Computed values

Q: What does TM give for the (001) surface of Ta2Pt (space group I4/mmm) (12.7 Å film)?
A: The density of states within about 0.2 eV of the Fermi level is 1.095 states/eV per atom.